Computed values

compound, symmetry, system, method, average phonon thermal conductivity at 300 K from Boltzmann transport with an ML potential [W/(m·K)], MLIP-BTE lattice thermal conductivity κ_L in the best-conducting direction at 300 K [W/(m·K)], "lattice contribution to the thermal conductivity at 300 K, minimized over direction (Boltzmann equation, ML interatomic potential) [W/(m·K)]", highest-to-lowest directional ratio of lattice thermal conductivity κ_l at 300 K obtained by solving the BTE with a machine learning potential (MLP), direction-averaged LTC in the isotopically pure limit at 300 K (MLP-based phonon BTE) [W/(m·K)], MLIP-predicted mean relative line width of the phonon modes at 300 K from the Peierls-Boltzmann equation [%]
LiP2, P21/c, temperature: 300, "Boltzmann equation in PET-MAD, on a structure that the potential relaxed and DFT didn't", 10.00, 12.46, 6.71, 1.86, 10.06, 1.0
Na4UO5, I4/m, temperature: 300, "Boltzmann equation in PET-OMat, on a structure that the potential relaxed and DFT didn't", 4.34, 5.54, 3.75, 1.48, 4.35, 3.9
Li2NaPS4, Pna21, temperature: 300, "Boltzmann equation in PET-MAD, on a structure that the potential relaxed and DFT didn't", 0.94, 1.13, 0.79, 1.43, 0.95, 4.2
SrScBO4, Pnma, temperature: 300, "Boltzmann equation in PET-MAD, on a structure that the potential relaxed and DFT didn't", 5.29, 8.99, 3.29, 2.73, 5.38, 1.8